{"compound": "Ga6GeAs4Se5", "space_group": "Imm2", "system": "wavelength: 580, thickness: 500, diameter: 5, bias: 0, gap: HSE06, bands: semilocal", "method": "AMSET (on r²SCAN's bands)", "photodiode electron mobility μ_n [cm2/V·s]": 588.1, "μ_h (photodiode) [cm2/V·s]": 69.5}
{"compound": "sillenite Bi12GeO20", "system": "wavelength: 248, thickness: 2000, diameter: 50, bias: 3, gap: HSE06, bands: semilocal", "method": "AMSET (on r²SCAN's bands)", "photodiode electron mobility μ_n [cm2/V·s]": 13.7, "μ_h (photodiode) [cm2/V·s]": 7.0}
{"compound": "GeAs2S", "space_group": "Pmn21", "system": "wavelength: 670, thickness: 2500, diameter: 30, bias: 5, gap: HSE06, bands: semilocal", "method": "AMSET (on r²SCAN's bands)", "photodiode electron mobility μ_n [cm2/V·s]": 346.3, "μ_h (photodiode) [cm2/V·s]": 148.6}
{"compound": "ZrGeO4", "space_group": "I41/a", "system": "wavelength: 193, thickness: 1200, diameter: 40, bias: 3, gap: HSE06, bands: semilocal", "method": "AMSET (on r²SCAN's bands)", "photodiode electron mobility μ_n [cm2/V·s]": 22.6, "μ_h (photodiode) [cm2/V·s]": 5.6}
{"compound": "Ru4Te7Se", "space_group": "R3", "system": "wavelength: 670, thickness: 2500, diameter: 30, bias: 5, gap: HSE06, bands: semilocal", "method": "AMSET (on r²SCAN's bands)", "photodiode electron mobility μ_n [cm2/V·s]": 446.3, "μ_h (photodiode) [cm2/V·s]": 36.1}
{"compound": "ZnGa6SiAs8", "space_group": "F-43m", "system": "wavelength: 850, thickness: 600, diameter: 5, bias: 1.2, gap: HSE06, bands: hse06", "method": "AMSET (on HSE06's bands)", "photodiode electron mobility μ_n [cm2/V·s]": 3250.8, "μ_h (photodiode) [cm2/V·s]": 327.4}
{"compound": "Ba8SrO9", "space_group": "I4/mmm", "system": "wavelength: 248, thickness: 2000, diameter: 80, bias: 5, gap: HSE06, bands: semilocal", "method": "AMSET (on r²SCAN's bands)", "photodiode electron mobility μ_n [cm2/V·s]": 26.4, "μ_h (photodiode) [cm2/V·s]": 6.4}
{"compound": "perovskite CaHfS3", "system": "wavelength: 355, thickness: 2000, diameter: 80, bias: 5, gap: HSE06, bands: semilocal", "method": "AMSET (on r²SCAN's bands)", "photodiode electron mobility μ_n [cm2/V·s]": 29.0, "μ_h (photodiode) [cm2/V·s]": 35.7}
{"compound": "chalcopyrite CdSiAs2", "system": "wavelength: 850, thickness: 800, diameter: 10, bias: 2.8, gap: HSE06, bands: hse06", "method": "AMSET (on HSE06's bands)", "photodiode electron mobility μ_n [cm2/V·s]": 2173.5, "μ_h (photodiode) [cm2/V·s]": 376.4}
{"compound": "Ba2GeP2N6", "space_group": "C2221", "system": "wavelength: 248, thickness: 2000, diameter: 50, bias: 3, gap: HSE06, bands: semilocal", "method": "AMSET (on r²SCAN's bands)", "photodiode electron mobility μ_n [cm2/V·s]": 7.7, "μ_h (photodiode) [cm2/V·s]": 3.5}
{"compound": "InGeAsS", "space_group": "P63mc", "system": "wavelength: 580, thickness: 500, diameter: 5, bias: 0, gap: HSE06, bands: semilocal", "method": "AMSET (on r²SCAN's bands)", "photodiode electron mobility μ_n [cm2/V·s]": 321.6, "μ_h (photodiode) [cm2/V·s]": 236.7}
{"compound": "BaZn4Se5", "space_group": "P-4m2", "system": "wavelength: 355, thickness: 2000, diameter: 80, bias: 5, gap: HSE06, bands: semilocal", "method": "AMSET (on r²SCAN's bands)", "photodiode electron mobility μ_n [cm2/V·s]": 28.5, "μ_h (photodiode) [cm2/V·s]": 14.4}
{"compound": "CeMo2O8", "space_group": "P-3m1", "method": "AMSET (on r²SCAN's bands)", "photodiode electron mobility μ_n [cm2/V·s]": 0.0, "μ_h (photodiode) [cm2/V·s]": 8.0}
{"compound": "Bi2ThO4Cl2", "space_group": "I4/mmm", "system": "wavelength: 248, thickness: 2000, diameter: 80, bias: 5, gap: HSE06, bands: semilocal", "method": "AMSET (on r²SCAN's bands)", "photodiode electron mobility μ_n [cm2/V·s]": 24.0, "μ_h (photodiode) [cm2/V·s]": 9.6}
{"compound": "Sb8Se3S9", "space_group": "P-1", "method": "AMSET (on r²SCAN's bands)", "photodiode electron mobility μ_n [cm2/V·s]": 37.3, "μ_h (photodiode) [cm2/V·s]": 8.4}
{"compound": "K2PdP2", "space_group": "Cmcm", "system": "wavelength: 630, thickness: 500, diameter: 5, bias: 0, gap: HSE06, bands: semilocal", "method": "AMSET (on r²SCAN's bands)", "photodiode electron mobility μ_n [cm2/V·s]": 5.6, "μ_h (photodiode) [cm2/V·s]": 10.5}
{"compound": "BeIrSbSe2", "space_group": "Pca21", "system": "wavelength: 430, thickness: 500, diameter: 20, bias: 1.2, gap: HSE06, bands: semilocal", "method": "AMSET (on r²SCAN's bands)", "photodiode electron mobility μ_n [cm2/V·s]": 162.9, "μ_h (photodiode) [cm2/V·s]": 36.6}
{"compound": "K3Na3Sc2In4O12", "space_group": "P-3m1", "method": "AMSET (on r²SCAN's bands)", "photodiode electron mobility μ_n [cm2/V·s]": 99.0, "μ_h (photodiode) [cm2/V·s]": 6.2}
{"compound": "Y2O2S", "space_group": "Immm", "system": "wavelength: 266, thickness: 1000, diameter: 30, bias: 2, gap: HSE06, bands: semilocal", "method": "AMSET (on r²SCAN's bands)", "photodiode electron mobility μ_n [cm2/V·s]": 28.3, "μ_h (photodiode) [cm2/V·s]": 5.2}
{"compound": "SrMgAl4C4", "space_group": "P2/m", "system": "wavelength: 405, thickness: 400, diameter: 20, bias: 0.8, gap: HSE06, bands: semilocal, shift: 0.15", "method": "AMSET (on r²SCAN's bands)", "remark": "with an input set by hand", "photodiode electron mobility μ_n [cm2/V·s]": 87.9, "μ_h (photodiode) [cm2/V·s]": 23.6}
{"compound": "LaGeSbO6", "space_group": "P312", "system": "wavelength: 193, thickness: 1200, diameter: 40, bias: 3, gap: HSE06, bands: semilocal", "method": "AMSET (on r²SCAN's bands)", "photodiode electron mobility μ_n [cm2/V·s]": 36.7, "μ_h (photodiode) [cm2/V·s]": 2.7}
{"compound": "Sr2Ga2O5", "space_group": "Ima2", "system": "wavelength: 248, thickness: 2000, diameter: 80, bias: 5, gap: HSE06, bands: semilocal, shift: 0.57", "method": "AMSET (on r²SCAN's bands)", "remark": "with an input set by hand", "photodiode electron mobility μ_n [cm2/V·s]": 86.2, "μ_h (photodiode) [cm2/V·s]": 8.3}
{"compound": "Th3SnO8", "space_group": "Pca21", "system": "wavelength: 248, thickness: 2000, diameter: 80, bias: 5, gap: HSE06, bands: semilocal", "method": "AMSET (on r²SCAN's bands)", "photodiode electron mobility μ_n [cm2/V·s]": 63.7, "μ_h (photodiode) [cm2/V·s]": 3.7}
{"compound": "orthorhombic perovskite NaMgH3", "system": "wavelength: 193, thickness: 2000, diameter: 80, bias: 5, gap: HSE06, bands: semilocal", "method": "AMSET (on r²SCAN's bands)", "photodiode electron mobility μ_n [cm2/V·s]": 74.8, "μ_h (photodiode) [cm2/V·s]": 28.3}
{"compound": "MgGe4Se2", "space_group": "R-3m", "system": "wavelength: 850, thickness: 1500, diameter: 30, bias: 3, gap: HSE06, bands: hse06", "method": "AMSET (on HSE06's bands)", "photodiode electron mobility μ_n [cm2/V·s]": 1227.3, "μ_h (photodiode) [cm2/V·s]": 924.7}
{"compound": "BaCd4S5", "space_group": "P-4m2", "system": "wavelength: 355, thickness: 2000, diameter: 80, bias: 5, gap: HSE06, bands: semilocal", "method": "AMSET (on r²SCAN's bands)", "photodiode electron mobility μ_n [cm2/V·s]": 102.1, "μ_h (photodiode) [cm2/V·s]": 3.6}
{"compound": "CuMg2AlTe4", "space_group": "I-42m", "system": "wavelength: 355, thickness: 2000, diameter: 80, bias: 5, gap: HSE06, bands: semilocal", "method": "AMSET (on r²SCAN's bands)", "photodiode electron mobility μ_n [cm2/V·s]": 410.2, "μ_h (photodiode) [cm2/V·s]": 43.5}
{"compound": "Bi2ZrO4F2", "space_group": "Aea2", "method": "AMSET (on r²SCAN's bands)", "photodiode electron mobility μ_n [cm2/V·s]": 13.2, "μ_h (photodiode) [cm2/V·s]": 1.5}
{"compound": "CaScGaO4", "space_group": "Pnma", "system": "wavelength: 193, thickness: 2000, diameter: 80, bias: 5, gap: HSE06, bands: semilocal", "method": "AMSET (on r²SCAN's bands)", "photodiode electron mobility μ_n [cm2/V·s]": 24.3, "μ_h (photodiode) [cm2/V·s]": 8.7}
{"compound": "FeGeSi", "space_group": "Cmce", "system": "wavelength: 940, thickness: 600, diameter: 5, bias: 1.2, gap: own, bands: semilocal", "method": "AMSET (on r²SCAN's bands)", "photodiode electron mobility μ_n [cm2/V·s]": 14.6, "μ_h (photodiode) [cm2/V·s]": 992.6}
{"compound": "BiCdO3", "space_group": "R3", "system": "wavelength: 430, thickness: 400, diameter: 20, bias: 0.8, gap: HSE06, bands: semilocal", "method": "AMSET (on r²SCAN's bands)", "photodiode electron mobility μ_n [cm2/V·s]": 6.4, "μ_h (photodiode) [cm2/V·s]": 3.3}
{"compound": "LiBaYSe3", "space_group": "Cmcm", "method": "AMSET (on r²SCAN's bands)", "photodiode electron mobility μ_n [cm2/V·s]": 25.3, "μ_h (photodiode) [cm2/V·s]": 12.3}